First-principles data

| Compound | System | Functional | Minimum F(molecule)–Ti(surface) distance [Å] | Minimum O(molecule)–Ti(surface) distance [Å] | Height of the precursor Mo atom above the topmost heavy atom of the undisturbed layer [Å] | net QTAIM (Bader) charge of the adsorbed species [e] |
|---|---|---|---|---|---|---|
| clean TiN(100) surface | MoOF4 adsorbed on a full inhibitor layer of aniline (bound by aniline → C6H6N* + ½ H2; 4.5 per nm²), less one molecule per cell,, 1.78 nm² surface unit cell | r²SCAN+rVV10 | 1.92 | 1.83 | -2.7 | -1.44 |